Calculated properties

Mo1 N3 Sc1 [Ama2, #40] was studied in LDA, where its energy of formation equals -1.1 eV/atom.

Co4 Rh1 Ta1 [F-43m, #216] was studied in r²SCAN (remark: doubtful), where its energy of formation equals -0.2 eV/atom.

ordered Hf0.5Zr2.5As4 [I-4, #82] was studied in PET-OMAD-S (machine-learned potential), where its energy of formation equals -1.0 eV/atom.

LaWN3 [Pmc21] was studied in r²SCAN, where its energy of formation equals -1.2 eV/atom.

Sn2GeSiO8 [Imm2] was studied in mBEEF (remark: doubtful: it includes the strain energy of another functional's geometry), where its energy of formation equals -2.0 eV/atom.

zircon-type ScVO4 [I41/amd] was studied in r2SCAN+D3(BJ)-ATM, where its energy of formation equals -3.2 eV/atom.

Within r²SCAN, infinite-layer CaFeO2 [P4/mmm, #123] is found to have an energy of formation of -2.3 eV/atom.

Within LDA, RbScC2S6 [R-3] (remark: doubtful: it includes the strain energy of another functional's geometry) is found to have an energy of formation of -0.5 eV/atom.

As1 Ga1 Ti1 [P4/nmm, #129] was studied in PET-OMat-S (machine-learned potential), where its energy of formation equals -0.5 eV/atom.

Ag1 Cs3 Mo1 O8 W1 [P3m1, #156] was studied in HSE06, where its energy of formation equals -1.9 eV/atom.

Bi1 Li2 Nb1 O6 [R-3, #148] was studied in r2SCAN+D3(BJ)-ATM, where its energy of formation equals -2.1 eV/atom.

Within HSE06, Li1 Na1 O4 Si1 Sr1 [I-4, #82] is found to have an energy of formation of -2.6 eV/atom.